Calculated properties

r2SCAN+rVV10 with HSE06 band edges run on Fm3̄m BaO(100) deposited on Cc Ga₂Se₃(010) finished: valence band step from Ga₂Se₃ to BaO = -0.941 eV, conduction band step from Ga₂Se₃ to BaO = 0.230 eV
r2SCAN+rVV10 with HSE06 band edges run on P3̄m1 SrMg₂Sb₂(0001) deposited on R3̄m CuAlO₂(011̄2) finished: valence band step from CuAlO₂ to SrMg₂Sb₂ = 1.87 eV, conduction band step from CuAlO₂ to SrMg₂Sb₂ = -0.329 eV
r2SCAN+rVV10 with HSE06 band edges run on P63/mmc MoSe2(0001) on Fm-3m CeO2(111) finished: valence band step from CeO₂ to MoSe₂ = 1.79 eV, conduction band step from CeO₂ to MoSe₂ = -0.284 eV
r2SCAN+rVV10 with HSE06 band edges run on Fd3̄m Si(100) deposited on F4̄3m SiC(100), lattice match 2 finished: valence band step from SiC to Si = 1.08 eV, conduction band step from SiC to Si = -0.0307 eV; vs experiment: the interface of Si with SiC (amorphous): valence band offset 0.6 eV (in size, film, both layers hydrogenated amorphous, stoichiometric SiC, approximate, XPS)
r2SCAN+rVV10 with HSE06 band edges run on I4̄2d AgGaTe₂(101) deposited on Fd3̄m Si(110) finished: valence band step from Si to AgGaTe₂ = 0.00386 eV, conduction band step from Si to AgGaTe₂ = -0.0533 eV
r2SCAN+rVV10 with HSE06 band edges run on P63/m Si3N4(10-10) on R-3m Bi2GeTe4(0001) finished: valence band step from Bi₂GeTe₄ to Si₃N₄ = -1.56 eV, conduction band step from Bi₂GeTe₄ to Si₃N₄ = 3.89 eV
r2SCAN+rVV10 with HSE06 band edges run on Fm-3m Xe(100) on Fm-3m SnTe(100) finished: valence band step from SnTe to Xe = -4.01 eV, conduction band step from SnTe to Xe = 2.71 eV
r2SCAN+rVV10 with HSE06 band edges run on C2/c Bi2Se3O10(100) on R-3m Ge4As2Te7(0001) finished: valence band step from Ge₄As₂Te₇ to Bi₂Se₃O₁₀ = -4.45 eV
r2SCAN+rVV10 with HSE06 band edges run on F-43m ZnSe(110) on Pnma MoO3(100) finished: valence band step from MoO₃ to ZnSe = 2.63 eV, conduction band step from MoO₃ to ZnSe = 1.76 eV
r2SCAN+rVV10 with HSE06 band edges run on I4̄2d CuGaS₂(110) deposited on Fm3̄m BaS(100) finished: valence band step from BaS to CuGaS₂ = 0.909 eV, conduction band step from BaS to CuGaS₂ = 0.0270 eV
r2SCAN+rVV10 with HSE06 band edges run on Cmcm Gd₃NbO₇(010) deposited on P2/c GdTaO₄(001) (remark: 4f levels left out) finished: valence band step from GdTaO₄ to Gd₃NbO₇ = 1.59 eV, conduction band step from GdTaO₄ to Gd₃NbO₇ = 0.247 eV
r2SCAN+rVV10 with HSE06 band edges run on P4̄2₁m BaTe₃(100) deposited on P3̄c1 Mg₄Ta₂O₉(0001) finished: valence band step from Mg₄Ta₂O₉ to BaTe₃ = 0.912 eV, conduction band step from Mg₄Ta₂O₉ to BaTe₃ = -3.59 eV